First-principles data

MgPb2Ge2S5 [R3m, No. 160] / r²SCAN / min. optical phonon freq. at Γ (imag. as negative): -84.40 cm^-1
Zr2WRh [P4/mmm, No. 123] / PET-OMat-S (machine-learned potential) / min. optical phonon freq. at Γ (imag. as negative): 116.4 cm^-1
sulfur(IV) oxide [P212121, No. 19], at a pressure of 4 GPa / PET-OMat-S+D3(BJ) (machine-learned potential) / min. optical phonon freq. at Γ (imag. as negative): 73.57 cm^-1
YGaO2Se [P4mm, No. 99] / SevenNet-0 (machine-learned potential) / min. optical phonon freq. at Γ (imag. as negative): 95.00 cm^-1
LuGaAl2Se6 [R3m] / GGA-PBEsol / min. optical phonon freq. at Γ (imag. as negative): 15.49 cm^-1
Cr2CoAl3 [P4/mmm] / r²SCAN (remark: not the ground state) / min. optical phonon freq. at Γ (imag. as negative): 167.3 cm^-1
PtAl4Si [P4/mmm, No. 123] / PET-OMat-S (machine-learned potential) / min. optical phonon freq. at Γ (imag. as negative): 119.2 cm^-1
AgBiSTe [R3m, No. 160] / GGA-PBEsol / min. optical phonon freq. at Γ (imag. as negative): 62.72 cm^-1